Simulation summary

formula; system; functional; remark; energy of adsorption before the reaction step (negative if bound) [eV]; overall reaction energy, separated reactants to separated products [eV]; E(adsorbed products) − E(separated reactants) [eV]; desorption energy of the volatile product [eV]
α-cristobalite SiO2(101) with 4.9 F atoms per nm²; ligand transfer F* + CCl4 → Cl* + CFCl3, which hands Cl to a top Si atom (originally bonded to 3 O and 1 F), 1.63 nm² slab cell; RPBE//r²SCAN+rVV10; not checked against measurements; 0.26; 0.30; 0.53; -0.23